Calculated properties

CoSi(100) slab with one Ag atom substituted at the Co site 0.1 Å below its Co/Si-terminated surface by rev-vdW-DF2 → height of Ag above the clean surface's top atoms 0.49 Å, displacement of Ag from the lattice site 0.55 Å, distance from Ag to the nearest Si 2.51 Å, distance from Ag to the nearest Co 2.82 Å, Bader charge of Ag -0.18 e, largest displacement of a host atom 0.17 Å
Ag-substituted C54-TiSi₂(111) (Si-terminated, one Si → Ag, site depth 4.4 Å), axes a < b < c by rev-vdW-DF2 (remark: the clean surface is partly reconstructed) → height of Ag above the clean surface's top atoms -4.24 Å, displacement of Ag from the lattice site 0.16 Å, distance from Ag to the nearest Si 2.49 Å, distance from Ag to the nearest Ti 2.65 Å, Bader charge of Ag -0.65 e, largest displacement of a host atom 0.21 Å
one silver atom incorporated at the ruthenium lattice site 0.2 Å below the ruthenium/silicon-terminated (110) surface of RuSi with the CsCl-type structure by rev-vdW-DF2 → height of Ag above the clean surface's top atoms 0.30 Å, displacement of Ag from the lattice site 0.47 Å, distance from Ag to the nearest Si 2.65 Å, distance from Ag to the nearest Ru 2.97 Å, Bader charge of Ag -0.09 e, largest displacement of a host atom 0.18 Å
IrAl(110) slab with one Ag atom substituted at the Al site 4.4 Å below its Al/Ir-terminated surface by rev-vdW-DF2 → height of Ag above the clean surface's top atoms -4.39 Å, displacement of Ag from the lattice site 0.01 Å, distance from Ag to the nearest Ir 2.68 Å, distance from Ag to the nearest Al 2.96 Å, Bader charge of Ag -0.01 e, largest displacement of a host atom 0.14 Å
substitutional Ag on one Al site 5.3 Å below the Al-terminated Al₃Ta(110) surface by rev-vdW-DF2 → height of Ag above the clean surface's top atoms -5.35 Å, displacement of Ag from the lattice site 0.01 Å, distance from Ag to the nearest Al 2.68 Å, distance from Ag to the nearest Ta 2.92 Å, Bader charge of Ag -1.33 e, largest displacement of a host atom 0.07 Å
Ag in place of one W atom in the top plane of the W(100) surface by rev-vdW-DF2 → height of Ag above the clean surface's top atoms 0.31 Å, displacement of Ag from the lattice site 0.40 Å, distance from Ag to the nearest W 2.87 Å, Bader charge of Ag -0.33 e, largest displacement of a host atom 0.27 Å
Ag_Mo in Mo₃Si(110) (Si-terminated, site depth 0.6 Å) by rev-vdW-DF2 → height of Ag above the clean surface's top atoms -0.15 Å, displacement of Ag from the lattice site 0.45 Å, distance from Ag to the nearest Si 2.57 Å, distance from Ag to the nearest Mo 2.90 Å, Bader charge of Ag -0.15 e, largest displacement of a host atom 0.06 Å
substitutional Ag impurity at a lattice site 2.2 Å beneath the (110) surface of Ta by rev-vdW-DF2 → height of Ag above the clean surface's top atoms -2.32 Å, displacement of Ag from the lattice site 0.08 Å, distance from Ag to the nearest Ta 2.86 Å, Bader charge of Ag -0.87 e, largest displacement of a host atom 0.07 Å
substitutional Ag atom in the top layer of Nb(110) by rev-vdW-DF2 → height of Ag above the clean surface's top atoms 0.10 Å, displacement of Ag from the lattice site 0.10 Å, distance from Ag to the nearest Nb 2.86 Å, Bader charge of Ag -0.79 e, largest displacement of a host atom 0.13 Å
Ag_Mo in MoSi₂(112) (tetragonal, Si-terminated, site depth 1.1 Å) by rev-vdW-DF2 (remark: metastable, as a structure with a displaced host atom lies lower) → height of Ag above the clean surface's top atoms -1.13 Å, displacement of Ag from the lattice site 0.07 Å, distance from Ag to the nearest Si 2.65 Å, distance from Ag to the nearest Mo 3.19 Å, Bader charge of Ag -0.35 e, largest displacement of a host atom 0.44 Å
Ag_Ta in TaSi₂(101̄2) (Si-terminated, site depth 3.3 Å) by rev-vdW-DF2 → height of Ag above the clean surface's top atoms -3.40 Å, displacement of Ag from the lattice site 0.11 Å, distance from Ag to the nearest Si 2.58 Å, Bader charge of Ag -0.29 e, largest displacement of a host atom 0.15 Å
stepped Mo(321) with one Mo atom at a depth of 4.0 Å replaced by Ag by rev-vdW-DF2 → height of Ag above the clean surface's top atoms -3.98 Å, displacement of Ag from the lattice site 0.02 Å, distance from Ag to the nearest Mo 2.77 Å, Bader charge of Ag -0.58 e, largest displacement of a host atom 0.10 Å
substitutional Ag impurity at a lattice site 4.1 Å beneath the (111) surface of Cu by rev-vdW-DF2 → height of Ag above the clean surface's top atoms -4.10 Å, displacement of Ag from the lattice site 0.05 Å, distance from Ag to the nearest Cu 2.59 Å, Bader charge of Ag -0.18 e, largest displacement of a host atom 0.12 Å